{"formula": "intermediate in the aqueous cleavage of the Zr-N bond of Zr(OH)3-NH2 (a cluster model of the oxidised surface of a nitride of Zr) by HF", "case": "3 further explicit waters, etchant at 1 mol/L, a path on which the metal first binds the new group; at this point: with the bond whole and a new group other than water on the metal", "xc": "ωB97M-V/SMD//B3LYP-D4", "Zr-N Wiberg bond order (bond to the leaving group)": 0.31, "IAO charge on the central Zr atom [e]": 1.74, "partial charge on the leaving nitrogen from intrinsic atomic orbital analysis [e]": -0.81, "WBI of the newly formed Zr–F bond": 0.60}
{"formula": "pristine Ru(0001)", "case": "tetrakis(dimethylamido)hafnium adsorbed on a full inhibitor layer of hexamethyldisilazane (bound by SiMe3(NHSiMe3) → Si2C6H18N* + ½ H2; 1.9 per nm²), supercell area of 1.57 nm²", "xc": "transition-state theory on optB88-vdW//r2SCAN+rVV10", "remark": "not checked against measurements; with estimated vibrations", "log10(k_des/s⁻¹) for molecular desorption at 150 °C": 10.5, "log10(k_des/s⁻¹) for molecular desorption at 250 °C": 12.2}
{"formula": "NH2- and NH-covered beta-phase Si3N4(0001) (6.0 and 6.0 per nm², respectively)", "case": "C atom (in C8H8O2Ru; bonded to H, 2 C and Ru; C-C 1.43 to 1.51 Å, C-Ru 2.23 Å; one of 2 alike) of the adsorbed product of the step Ru(chd)(CO)3 → Ru(chd)(CO)2* + CO (chd = 1,3-cyclohexadiene), surface coverage 0.67 nm⁻²", "xc": "PBEsol ΔSCF on r2SCAN+rVV10 geometries", "remark": "not checked against measurements; the product may have lower forms", "core-level C 1s binding-energy shift (relative to C bonded to H, 2 C and Ru in gaseous Ru(chd)(CO)3, 1.43, 1.51 and 2.22 Å from its heavy neighbours) [eV]": -2.17}
{"formula": "bare Mo(110) surface", "case": "N atom (bonded to 2 N, and to Mo of the surface) of intact adsorbed benzotriazole, surface coverage 0.89 nm⁻²", "xc": "PBEsol ΔSCF on r2SCAN+rVV10 geometries", "remark": "its lab check passed, but had no case like this", "nitrogen 1s electron binding energy below the Fermi level after calibration against a single experimental peak [eV]": 399.29}
{"formula": "diamond cubic Si", "sg": "Fd-3m", "case": "interstitial Fe next to interstitial H, charge +1, spin 1, about Cs symmetry, nucleus: Si with 4 Si at 2.34 to 2.53 Å and 1 Fe at 2.35 Å, 2.35 Å from the atom with the most spin", "xc": "r2SCAN on HSE06 geometries", "Voronoi spin population of the atom [electrons]": 0.018}
{"formula": "antipolar orthorhombic (Pbca) Hf0.5Zr0.5O2 with Al on 18.8% of the cation sites and compensating vacancies on 4.69% of the O sites", "case": "stress-free, one quasi-random Hf13Zr13Al6O61 cell", "xc": "DFT-PBEsol", "remark": "not checked against measurements", "shortest pseudocubic lattice parameter [Å]": 4.992, "intermediate pseudocubic lattice constant [Å]": 5.011, "longest pseudocubic lattice constant [Å]": 5.140}
{"formula": "vanadium trialuminide(001)", "sg": "I4/mmm, #139", "case": "outer planes as cut: Al2/AlV/Al2/AlV at depths of 0.0/2.1/4.1/6.2 Å, axes: 3.8 × 3.8 × 8.3 Å", "xc": "optB88-vdW//rev-vdW-DF2", "remark": "not checked against measurements", "work function Φ [eV]": 4.4}
{"formula": "0.25 ML O(fcc)/Ir(111)-(2×2)", "case": "C atom (in CH3; bonded to 3 H, and to O of the surface) of reacted AlMeCl2 (split into AlCl2 (on Ir and O) and CH3 (on O)), surface coverage 0.98 nm⁻²", "xc": "r2SCAN on r2SCAN+rVV10 geometries", "remark": "other products may be lower", "initial-state Bader charge of C (no core hole) [e]": 0.43, "Bader charge of C with the core hole (hole charge included) [e]": -0.61, "number of electrons gained by the adsorbate on core-hole formation from Bader analysis, which overestimates the charge transfer": 0.83}
{"formula": "Ge(110), with one H on each top Ge atom", "case": "etch step (*Ge)GeF3 + HF(g) + NH3(g) → *GeH + GeF4(g) + NH3(g) (HF breaking the last Ge-Ge back bond, with NH3 as the proton's relay; once the site has reacted with 2 HF), 1.36 nm² cell", "xc": "HSE06-D3(BJ)//r2SCAN+rVV10", "remark": "r2SCAN+rVV10 missed its lab check on barriers; a higher saddle may lie on the way; a lower path may exist; the saddle covers only a later part of the step; the saddle covers only part of the step", "barrier for the reverse step, starting from the adsorbed products [eV]": 0.53}
{"formula": "Zn substitution for Ti at the (011) TB of C54 TiSi2", "case": "most stable site, one solute atom per 1.13 nm², with a the shortest axis and c the longest", "xc": "DFT-r2SCAN", "solute-to-nearest-Si distance for the Zn solute [Å]": 2.64, "solute-to-nearest-Ti distance for the Zn solute [Å]": 2.92, "Bader charge on the Zn solute atom [e]": 0.30, "Voronoi atomic volume of segregated Zn [Å^3]": 16.3}
{"formula": "InP (F-43m) at 6.25% Si occupancy of the In site (1.2×10²¹ Si atoms per cm³)", "case": "ordered neutral dopants, r2SCAN+rVV10 lattice parameters of the pristine host, spin-orbit coupling neglected", "xc": "DFT-r2SCAN", "remark": "the same calculation in HSE06 missed its lab check; the sampled k-points may miss some valleys", "Fermi level position above the VBM [eV]": 1.939, "optical band gap widening [eV]": 0.957, "electron optical effective mass [m_0]": 0.317, "unscreened plasma frequency [eV]": 2.31}
{"formula": "neutral loss of OCH2CF3 on electron ionization of gaseous GaCl2(OCH2CF3) (products: GaCl2⁺ + OCH2CF3 + 2 e⁻)", "xc": "B2GP-PLYP-D3(BJ)//ωB97X-D3(BJ)", "remark": "not checked against measurements", "thermochemical reaction threshold ΔE(0 K) [eV]": 11.97}